r2SCAN meta-GGA gives the (10-10) surface of Fe5Co2 (R-3m) a work function φ of 4.14 eV. r2SCAN+rVV10 gives Ca3AlAs3 (Pnma, No. 62) a magnetic moment per atom of 0.00 Bohr magnetons per atom. DFT (PBEsol) predicts that a neutral N vacancy (Vac(N)) in V3GaN (Cmcm, No. 63) (N-rich) has a ΔEf of 3.73 eV. DD-RSH-CAM with spin-orbit coupling predicts that Ba2Sc2O5 (Pbam) has a calculated DD-RSH-CAM direct–fundamental gap difference Eg,dir − Eg of 0.14 eV. r2SCAN meta-GGA gives MgNi3Rh3P4 (P-6m2, No. 187) a magnetic moment per atom of 0.00 Bohr magnetons per atom. HSE06 hybrid DFT predicts that La3SbO7 (Cmcm, No. 63) has a formation energy of -2.99 eV atom⁻¹. HSE06 hybrid DFT gives MgB2C2 (Ibam, No. 72) (treated as non-magnetic) an atomic volume of 9.1 Å3/atom. r2SCAN meta-GGA gives a W2B3(112) slab (Imm2, No. 44) a specific surface energy of 2.44 J m⁻².